tetragonal Nb₂FeNi₉ (space group P4/mmm, tetragonal); r²SCAN; magnetic moment 0.40 μB/atom
orthorhombic MnGeO₂ (space group Cmc2₁, orthorhombic), (010)-plane biaxial strain: +2%; SCAN+rVV10; magnetic moment 0.00 μB/atom
rhombohedral Co₆Al (space group R-3, rhombohedral), pressure: 1.5 GPa; PBEsol; magnetic moment 1.30 μB/atom
CoPtPdNi (space group P2/m); r²SCAN; magnetic moment 0.86 μB/atom
PtCo3Ga4 (space group R3), spins alternating (0001) planes; HSE06; magnetic moment 0.00 μB/atom
cubic MoAu₃Te₄ (space group P-43m, cubic); mBEEF; magnetic moment 0.12 μB/atom
tetragonal Co₃Al₂Si (space group P4/mmm, tetragonal), AFM stacking of FM (100) layers; r²SCAN; magnetic moment 0.00 μB/atom
Cd3MnS3Se (space group Amm2), +2% biaxial strain in the (001) plane, other dimensions held; TASK; magnetic moment 0.62 μB/atom